First-principles data

- orthorhombic CrMoV₆ [Cmmm, no. 65]: DFT (r2SCAN) average partial charge on vanadium by Bader partitioning 0.25 e, average partial charge on molybdenum by Bader partitioning -1.05 e, average partial charge on chromium by Bader partitioning -0.47 e
- monoclinic (H₃O)₂SnCl₆·8H₂O [P2₁/c, no. 14]: r2SCAN+rVV10 average partial charge on tin by Bader partitioning 2.15 e, average partial charge on oxygen by Bader partitioning -1.25 e, average partial charge on hydrogen by Bader partitioning 0.64 e, average partial charge on chlorine by Bader partitioning -0.63 e
- orthorhombic Nb₂Ba₂TeO₁₀ [Pbca, no. 61]: DFT (r2SCAN) average partial charge on barium by Bader partitioning 1.69 e, average partial charge on niobium by Bader partitioning 2.81 e, average partial charge on tellurium by Bader partitioning 3.45 e, average partial charge on oxygen by Bader partitioning -1.24 e
- monoclinic ZnPt₂Pd₈ [C2/m, no. 12]: DFT (r2SCAN) average partial charge on palladium by Bader partitioning -0.03 e, average partial charge on platinum by Bader partitioning -0.18 e, average partial charge on zinc by Bader partitioning 0.59 e
- tetragonal AlMgSr₂ [P4/mmm, no. 123]: DFT (r2SCAN) average partial charge on strontium by Bader partitioning 1.20 e, average partial charge on magnesium by Bader partitioning -0.85 e, average partial charge on aluminum by Bader partitioning -1.55 e
- Ba2Y2Bi2S [I4/mmm]: r2SCAN+rVV10 average partial charge on barium by Bader partitioning 1.18 e, average partial charge on yttrium by Bader partitioning 1.59 e, average partial charge on bismuth by Bader partitioning -1.89 e, average partial charge on sulfur by Bader partitioning -1.76 e
- rhombohedral IrSr₄O₆ [R3̄c, no. 167]: DFT (r2SCAN) average partial charge on strontium by Bader partitioning 1.56 e, average partial charge on iridium by Bader partitioning 1.56 e, average partial charge on oxygen by Bader partitioning -1.30 e
- monoclinic Ga₂Pt₂NbTa [Pm, no. 6]: DFT (r2SCAN) average partial charge on tantalum by Bader partitioning 1.63 e, average partial charge on niobium by Bader partitioning 1.51 e, average partial charge on platinum by Bader partitioning -1.87 e, average partial charge on gallium by Bader partitioning 0.30 e
- tetragonal Al₅PdNi₄ [P4/mmm, no. 123]: DFT (r2SCAN) average partial charge on nickel by Bader partitioning -1.88 e, average partial charge on palladium by Bader partitioning -1.70 e, average partial charge on aluminum by Bader partitioning 1.85 e
- orthorhombic SnAu₂CaSe₄ [I222, no. 23]: r2SCAN+rVV10 average partial charge on calcium by Bader partitioning 1.54 e, average partial charge on gold by Bader partitioning -0.05 e, average partial charge on tin by Bader partitioning 1.23 e, average partial charge on selenium by Bader partitioning -0.67 e
- orthorhombic In₅La₆Ge [Cmmm, no. 65]: DFT (r2SCAN) average partial charge on lanthanum by Bader partitioning 1.18 e, average partial charge on indium by Bader partitioning -1.10 e, average partial charge on germanium by Bader partitioning -1.57 e
- LiFe3Cl9 [Cc]: r2SCAN+U+rVV10 average partial charge on lithium by Bader partitioning 0.90 e, average partial charge on iron by Bader partitioning 1.51 e, average partial charge on chlorine by Bader partitioning -0.60 e